Computed values

Task: estimate the vdW-DF-cx result for AgPS3 [C2/m].
Answer: calculated bandgap energy 1.30 eV

Task: estimate the PBE result for selenium substituting for antimony in GaSb-I (6.25% Se).
Answer: cell parameter a 6.215 Å, mean dopant-site bond length (CN = 4) 2.659 Å and ΔV_atom/V_atom 0.023 %